Calculated properties

| formula | space group | system | method | remark | result |
|---|---|---|---|---|---|
| layer of Br adatoms on the Si-terminated C49-TiSi2(021) surface (a < c < b setting) | - | 1.36 nm² of surface per periodic cell | optB88-vdW//rev-vdW-DF2 | not checked against measurements; the surface itself rearranges | E_f per adsorbate at 8.8 nm⁻² (average, referenced to Br2(g)) -1.66 eV; E_f per adsorbate at 9.6 nm⁻² (average, referenced to Br2(g)) -1.57 eV |
| bare Ru(0001) | - | C atom (in CH3; bonded to 3 H, and to 3 Ru of the surface) of reacted AlMe2(OiPr) (split into C4H10AlO (on Ru) and CH3 (on Ru)), coverage 0.99 per nm² | r2SCAN on r2SCAN+rVV10 geometries | other products may be lower | Q_Bader of C (ground state) -0.38 e; QTAIM charge of C in the presence of the core hole, including the hole's charge -1.21 e; number of electrons gained by the adsorbate on core-hole formation from Bader analysis, which overestimates the charge transfer 0.70 |
| (2×1)-reconstructed silicon (100) surface with one hydrogen atom bonded to each dimer atom | - | one impact of a neutral 25 eV Ar atom, incident along the normal, on a line that passes 0.35 Å from H 1.4 Å above the top and 0.28 Å from Si at the top, slab at 0 K, depths below the host's highest atom, negative above it | r2SCAN molecular dynamics | one trajectory, not a mean | total kinetic energy of the slab atoms after 394.8 fs 5.47 eV |
| gaseous BaS⁻ | - | doublet, anion of: barium monosulfide | ωB97X-D3(BJ) | - | charge on the Ba atom from Hirshfeld population analysis (HPA) -0.08 e; charge on the S atom from Hirshfeld population analysis (HPA) -0.92 e; Hirshfeld spin density on Ba 0.99; Hirshfeld spin density on S 0.01 |
| gas-phase reaction SiBr3CH3 → SiBr2CH3 + Br | - | - | RPBE//PBE0-D3(BJ) | not checked against measurements | heat of reaction, ΔH, at 298 K 337.4 kJ/mol |
| LaIr2As2 | P4/nmm, No. 129 | r2SCAN lattice parameters and atomic positions | r2SCAN + Boltzmann transport with a constant mean free path | not checked against measurements | transverse orbital magnetoresistance Δρ/ρ at Bλ = 100 T nm (averaged over three axes) 1.6 %; transverse orbital magnetoresistance Δρ/ρ at Bλ = 1000 T nm (averaged over three axes) 34 %; three-axis-averaged longitudinal orbital magnetoresistance at Bλ = 100 T·nm 0.48 %; three-axis-averaged longitudinal orbital magnetoresistance at Bλ = 1000 T·nm 9.3 % |
| surface-fluorinated monoclinic HfO2(-111) (F coverage: 18.3 atoms/nm²) | - | reaction Hf(C2H5)2* + 2 F* → Hf vacancy + HfF2(C2H5)2(g) at a top Hf atom (originally bonded to already come out onto the surface, 6.3 Å from its site, and has 6 F), after surface restructuring, in a cell of 1.31 nm² | RPBE//r2SCAN+rVV10 | not checked against measurements; the surface has many rebuilt forms, and lower ones may exist; the surface is metastable, as it has a lower form | E_des(etch product) 0.64 eV |
| dehydrated a-SiO2 surface carrying free OH groups (1.4 per nm²) alongside strained, exposed Si atoms | - | O atom (bonded to C, and to Si of the surface) of intact adsorbed CF3COOH, adsorbed at an areal density of 0.69/nm² | r2SCAN ΔSCF on r2SCAN+rVV10 geometries | not checked against measurements; one small patch, and a learned potential made the glass; the surface is metastable, as it has a lower form; at best metastable, as a reacted form is lower | chemical shift ΔE_b of the oxygen 1s binding energy relative to oxygen bonded to carbon in CF3COOH vapour 1.02 eV; O 1s initial-state shift vs. C-bound O in CF3COOH(g) 2.21 eV; final-state component ΔE_final of the O 1s shift from O bonded to C in CF3COOH gas -1.19 eV |
| amorphous InGaZnO4 (cooled at 3 K/ps) | - | O vacancy (charge +1; the missing O was bonded to 1 In, 1 Ga and 2 Zn; nearest metals Zn at 1.9 Å, Ga at 2.0 Å, In at 2.5 Å, Zn at 2.9 Å and Ga at 3.7 Å) | LAK on r2SCAN geometries | not checked against measurements; a learned potential made the glass; this form is never the stable one in HSE06 | square root of the second central moment of the full EPR spectrum due to In, Ga and H hyperfine interactions 127.7 mT; overall ESR hyperfine broadening from In, Ga and H nuclei (standard deviation σ, single dominant nucleus excluded) 14.3 mT; PR_spin (fraction of cell, ≈170 atoms) 0.032 |
| B4 zinc(II) oxide | - | vanadium at the zinc position, charge +2, spin 1/2, about Cs symmetry, nucleus: V with 4 O at 1.80 to 1.82 Å, part of the defect and with the most spin | r2SCAN on HSE06 geometries | transition-metal guests' couplings missed their lab check; the orbital term is left out, and may be large | b(⁵¹V) (A_∥ = a + 2b) -97.4 MHz |
| MoO2Br2(a) + Si(CH3)3(a) → MoO2Br(a) + SiBr(CH3)3(a) on a Mo(110) surface | - | - | harmonic transition-state theory on RPBE//rev-vdW-DF2 | the saddle is only one stage's, and another may be higher; DFT didn't follow the whole path | log10 of the forward rate coefficient in s⁻¹ per surface site at 200 °C, for unit coverages of the reactants -3.9; log10 of the forward rate coefficient in s⁻¹ per surface site at 300 °C, for unit coverages of the reactants -0.7; log10 of the forward rate coefficient in s⁻¹ per surface site at 400 °C, for unit coverages of the reactants 1.5; log10 of the backward rate constant in site⁻¹ s⁻¹ at 300 °C and unit coverages 6.0 |
| amorphous InZnO_x (In/Zn = 1/3) | - | O atom (bonded to 1 In and 3 Zn; 3.81 Å from the defect) at interstitial H (charge +1; as a hydroxyl; nearest metals Zn at 2.5 Å, Zn at 2.5 Å, Zn at 2.6 Å, Zn at 2.6 Å and Zn at 2.6 Å) | HSE06 on r2SCAN geometries | such values missed their lab check; a learned potential made the glass; includes a lasting rearrangement of the glass | C_Q(¹⁷O) -3.18 MHz |
| tantalum trialuminide | I4/mmm, No. 139 | D022 structure, in tension along [001], other stresses relaxed | DFT (r2SCAN) | - | ε_trans along [100] at ε_axial = +1% -0.2 %; ε_trans along [100] at ε_axial = +2.5% -0.4 %; ε_trans along [100] at ε_axial = +5% -0.6 %; ε_trans along [100] at ε_axial = +7.5% -0.9 %; ε_trans along [100] at ε_axial = +10% -1.1 %; ε_trans along [100] at ε_axial = +12.5% -1.2 % |
| La2PI2 | P-3m1 | r2SCAN structure | r2SCAN+SOC + Boltzmann transport with a constant relaxation time | the same calculation in r2SCAN missed its lab check on Hall coefficients for a constant mean free path; without dispersion, so weakly bound layers or chains may lie too far apart; so anisotropic that a polycrystal's value can lie far from the mean; numerically unsure, as it hardly conducts in one direction | ordinary Hall coefficient R_0 at 295 K in a weak field parallel to a (negative for electron-like carriers) -4.03 ×10⁻¹⁰ m³/C; low-field ordinary R_H (295 K, H ∥ c) -8.57 ×10⁻¹⁰ m³/C; ordinary Hall effect (OHE) coefficient averaged over orientations at 295 K (weak field, negative for electrons) -5.54 ×10⁻¹⁰ m³/C |
| CH3CH(CH3)NC(CH3)(O)NCH(CH3)CH3 adsorbed on Cu(111) | - | - | rev-vdW-DF2 | this method missed its lab check | formation energy ΔE_f with respect to gaseous CH4, NH3, H2O and H2 8.03 eV |
| bare W(110) | - | reaction [S]* + SiH(NMe2)3 → NMe2* + [S]SiH(NMe2)2* (SiH(NMe2)3 = tris(dimethylamino)silane) at a full inhibitor layer of butanethiol (bound by BuSH → C4H9* + S* + ½ H2; 2.7 per nm²), 1.48 nm² cell, gas at 10 Pa | transition-state theory on rev-vdW-DF2//r2SCAN+rVV10 | not checked against measurements; an unconfirmed saddle; with estimated vibrations | common logarithm of the forward reaction rate coefficient (per second, from the adsorbed state) at 250 °C -18.4 |
| aluminum at the coincidence interface of iridium (111) with silicon-terminated 3C-SiC(111) | - | 1 solute per 0.77 nm², 4:3 surface unit cell match, twist angle 30°, SiC strain 1.9% and 1.9% | DFT (PBEsol) | not checked against measurements; an idealized interface, with no sites tried inside the SiC | segregation energy at the most stable site, relative to a substitutional site in bulk Ir (negative = favorable segregation) -0.29 eV |
| an extra Zn atom in amorphous InGaZnO4 | - | charge +2, mean over cells' lowest sites | DFT (r2SCAN) | a learned potential made the glass | Bader charge of Zn 1.31 e; total magnetization 0 μB |
| wurtzite AlN with 4.17% Be and 4.17% Si on the cation sublattice | - | 0 GPa, Al44Be2Si2N48 quasirandom supercell, single configuration | DFT (PBEsol) | not checked against measurements | a 3.096 angstrom; cell length c 4.958 angstrom |
| HBr adsorbed on bare bixbyite Y2O3(111) | - | coverage 0.52 per nm², reacted: split into Br (on Y) and H (on O), 1 Br-H bond opened | RPBE-D3//r2SCAN+rVV10 | not checked against measurements; other products may be lower | reactive adsorption energy from the gas (negative if exothermic) -3.20 eV |
| YMgCu4 | F-43m, No. 216 | r2SCAN lattice parameters and atomic positions | LAK | - | ρλ at constant λ 13.3 ×10⁻¹⁶ Ω m² |
| Al(CH3)2ClI* → Al(CH3)2Cl* + I* step on the Al-terminated γ-TiAl(110) slab | - | - | r2SCAN+rVV10//rev-vdW-DF2 | this method puts whole depositions too far uphill; the slab's lower magnetic state isn't used | Δ_rE for separately adsorbed species -0.30 eV |
| orthorhombic Hf0.5Zr0.5O2 slab between the (111) surfaces of two TiN electrodes, with a further 5.6 O atoms per square nanometre | - | Ti atom (bonded to 3 N at 1.98 to 2.09 Å, 2 O at 2.17 to 2.18 Å and 1 Cl at 2.43 Å; bonded to the added Cl; in the electrode's outer plane that the polarization points away from) at Cl on O's site (1.6 Å into the orthorhombic Hf0.5Zr0.5O2 from the electrode's outer plane that the polarization points away from) in a stack | PBEsol ΔSCF on r2SCAN geometries | atoms' shifts narrowly missed their lab check; one small model of the interface; the oxide has a head-to-head domain wall | XPS binding-energy shift of Ti 2p from the same atom's defect-free value -0.38 eV; Ti 2p ΔBE, initial-state part (with defect minus without, same atom) -0.49 eV; ΔE_B^final(Ti 2p), screening term only, vs. the same atom without the defect 0.11 eV |
| β-Ga2O3 (space group C2/m) doped with 1.6×10²¹ cm⁻³ Sb (4.17% substitution on the Ga sublattice) | - | neutral dopant in a periodic supercell, site coordinated by 6 O, undoped r2SCAN lattice parameters, C_s site symmetry, without SOC | TASK on r2SCAN geometries | not checked against measurements; another form is close in energy, and other methods may prefer it; one dopant per cell can't show mixed charge states | number of free carriers per dopant atom in the host bands 0.00 |
| Ti6O | P-31c | - | rev-vdW-DF2 | not checked against measurements | ΔH_f(298 K) from Ti(s) and O2(g, 1 bar), harmonic approximation -0.871 eV per atom |
| gaseous ReO3Me | - | name: methyltrioxorhenium | binary-encounter-Bethe (BEB) theory on Hartree-Fock orbitals with an ωB97M-V threshold | not checked against measurements; Hartree-Fock's electronic state may differ from DFT's | electron-impact ionisation rate coefficient for Maxwellian electrons at kT = 2 eV 5.7e-17 m³/s; electron-impact ionisation rate coefficient for Maxwellian electrons at kT = 3 eV 7.5e-16 m³/s; electron-impact ionisation rate coefficient for Maxwellian electrons at kT = 5 eV 7.2e-15 m³/s; electron-impact ionisation rate coefficient for Maxwellian electrons at kT = 10 eV 5e-14 m³/s |
| amorphous In-Ga-Zn-O (In:Ga:Zn = 1:2:1) | - | Ga atom (bonded to 4 O; 2.89 Å from the defect) at interstitial H (charge +1; as a hydroxyl; nearest metals Ga at 2.3 Å, Zn at 2.4 Å, Ga at 2.5 Å, Zn at 2.7 Å and Ga at 2.9 Å) | DFT (r2SCAN) | not checked against measurements; a learned potential made the glass; without the cell's charged background, about 0.2 eV higher per unit of positive charge; with the core hole its sign may differ | Ga 1s binding energy shift without final-state effects, relative to the Ga average in the defect-free film 0.37 eV; initial-state ΔBE(Ga 1s) vs. the same atom without the defect 0.14 eV |
| heavily doped Ge (Fd-3m) with Bi substituting for 1.56% of the host atoms (6.8×10²⁰ cm⁻³) | - | periodic dopants in charge state q = 0, undoped lattice parameters from r2SCAN, w/o SOC, CB edge taken as E_c(L) | DFT (r2SCAN) | not checked against measurements | energy of the zone-centre electron valley measured from the conduction-band edge, without doping -0.062 eV; doping-induced change in the conduction valley offset E_Γ − E_c 0.019 eV; energy of the Δ valley (0.81 of the way from Γ to X) above the conduction band minimum in the undoped host 0.346 eV; doping-induced shift of the conduction band valley at 0.81 of the way from Γ to X relative to the band edge -0.006 eV |
| reaction RhCl(PF3)2(g) + 1/6 Al(CH3)3(g) → Rh(s) + 1/6 AlCl3(g) + 2 PF3(g) + 1/2 CH3Cl(g) | - | - | CCSD(T) with measured sublimation enthalpies | - | enthalpy of reaction at 298 K -0.68 eV |
| rearranged hydroxylated (OH-terminated) hexagonal La2O3(0001) surface at an adsorbed HF coverage of 1.7 nm⁻² | - | simulation cell with a 1.20 nm² cross-section parallel to the surface | r2SCAN+rVV10 | a rebuilt layer, which a real surface needn't reach; from a provisional projection | initial mean ICOHP of the O–La back bonds that survive modification, for surface O that ends up lifted and bonded to 1 added H -4.29 eV; mean ICOHP per surviving O–La back bond on the modified surface (lifted surface O bonded to 1 of the added H atoms) -2.49 eV |
| gaseous ZnEt(NHtBu) | - | name: (tert-butylamido)(ethyl)zinc | B2GP-PLYP-D3(BJ)//ωB97X-D3(BJ) | not checked against measurements | first vertical ionization energy 7.80 eV; AIE 7.58 eV |
| wurtzite AlN with Mg on 16.7% of the cation sites and V on 8.33% of the cation sites | - | stress-free, one quasi-random Al36Mg8V4N48 cell | r2SCAN+rVV10 | - | V per cation 21.56 Å3; c/a axial ratio 1.587; ū (cell-averaged internal parameter) 0.3833 |